| Formula | Symmetry | System | Functional | Remark | Result | experiment |
|---|---|---|---|---|---|---|
| ferroelectric LiNbO3 | - | Ga replacing Li | r2SCAN with HSE06 band edges | further charges may be stable | unpaired electron number in the q = +2 state 0.00; unpaired electron number in the q = +1 state 1 | - |
| SmZn2Al2 (101) surface | I4/mmm | terminated by a half layer of Sm over Al | r2SCAN meta-GGA | - | direction-averaged surface stress (tensile positive) 0.8 N/m | - |
| AgB4O6F | C2 | Ag diffusion via vacancies, ion charge: 1, path: the easiest | r2SCAN on a learned potential's paths | - | migration energy barrier 0.71 eV | - |
| epsilon-InSe | P-6m2 | - | r2SCAN+rVV10 | - | formation energy per atom -0.65 eV per atom | InSe (phase not stated): formation enthalpy -28.2 kcal/mol (298 K, combustion calorimetry) |